Computed values

At the B2GP-PLYP-D3(BJ)//ωB97X-D3(BJ) level, the gas-phase ion-pair formation e⁻ + Fe(CO)3(SMe2) → Fe(CO)3⁻ + Me2S⁺ + e⁻ (remark: not checked against measurements; a ground state's spin is unsure; spin-contaminated) shows a thermochemical reaction threshold ΔE(0 K) of 8.06 eV. At the B2GP-PLYP-D3(BJ)//ωB97X-D3(BJ) level, dissociative ionization of gaseous ZnS by electron impact to form Zn⁺ + S + 2 e⁻ (remark: not checked against measurements) shows a thermochemical reaction threshold ΔE(0 K) of 10.64 eV. At the ωB97M-V//ωB97X-D3(BJ) level, the Cl-loss channel forming TiCl2(OSiH3)⁻ in DEA to gaseous TiCl3(OSiH3) (remark: not checked against measurements; unsure, as CCSD(T) disagrees) shows a thermochemical reaction threshold ΔE(0 K) of 2.02 eV. At the ωB97M-V//ωB97X-D3(BJ) level, the gas-phase dissociative electron attachment e⁻ + Ru(PhEt)(C4H6) → Ru(PhEt)⁻ + 1,3-C4H6 (PhEt: ethylbenzene, ligand: butadiene) (remark: not checked against measurements) shows a thermochemical reaction threshold ΔE(0 K) of 3.17 eV. According to r²SCAN-D4//ωB97X-D3(BJ), the gas-phase ion-pair formation e⁻ + BiMe → Bi⁺ + CH3⁻ + e⁻ (remark: not checked against measurements; an atom's spin-orbit lowering may be too small) has a thermochemical reaction threshold ΔE(0 K) of 9.27 eV. At the CCSD(T)//ωB97X-D3(BJ) level, dissociative ionization of gaseous AlCl2(SH) to AlCl2⁺ + SH + 2e⁻ by electron impact (remark: not checked against measurements) shows a thermochemical reaction threshold ΔE(0 K) of 11.83 eV. According to CCSD(T)//ωB97X-D3(BJ), the gas-phase dissociative electron attachment e⁻ + SbH2(OMe) → SbH(OMe)⁻ + H (remark: not checked against measurements) has a thermochemical reaction threshold ΔE(0 K) of 1.50 eV. According to ωB97M-V//ωB97X-D3(BJ), the Cl-loss channel forming ZrBr2⁻ in DEA to gaseous ZrClBr2 (remark: not checked against measurements; a ground state's spin is unsure) has a thermochemical reaction threshold ΔE(0 K) of 3.60 eV. At the r²SCAN-D4//ωB97X-D3(BJ) level, the ionizing collision of an electron with a free GeF2(NH2) molecule producing GeF(NH2) + F⁺ + 2e (remark: not checked against measurements) shows a thermochemical reaction threshold ΔE(0 K) of 20.85 eV. According to CCSD(T)//ωB97X-D3(BJ), dissociative electron capture by GeI to give Ge + I⁻ in the gas phase (remark: not checked against measurements; an atom's spin-orbit lowering may be too small) has a thermochemical reaction threshold ΔE(0 K) of -0.16 eV. According to ωB97M-V//ωB97X-D3(BJ), the gas-phase ion-pair formation e⁻ + ZnH(OH) → Zn(OH)⁺ + H⁻ + e⁻ (remark: not checked against measurements) has a thermochemical reaction threshold ΔE(0 K) of 11.38 eV. According to B2GP-PLYP-D3(BJ)//ωB97X-D3(BJ), the gas-phase dissociative electron attachment e⁻ + AuMe3(PMe3) → AuMe2(PMe3) + CH3⁻ (remark: not checked against measurements) has a thermochemical reaction threshold ΔE(0 K) of 2.49 eV.